Computed values

According to r2SCAN+U, Li$_{4}$FeW$_{3}$O$_{12}$ (P2, monoclinic) has a valence band effective density of states N$_{v}$ at 300 K of 6.3e+20 per cm³, a VB1–VB2 splitting in the spin channel of the VBM of 1.71 eV and an energy offset to the valence-band maximum of the other spin channel of 0.97 eV.

At the DFT (r2SCAN) level, Ca$_{3}$Zn$_{6}$Ge$_{5}$ (Pmmn, orthorhombic) shows a Drude plasma frequency of 3.90 eV, an rms electron group velocity at E$_{F}$ of 6.75 ×10⁵ m/s, a ρ·λ of 23.6 ×10⁻¹⁶ Ω m², a smallest principal plasma frequency of 1.86 eV, a largest principal value of ω$_{p}$ of 4.92 eV and a ρλ product along the best axis of 15.1 ×10⁻¹⁶ Ω m².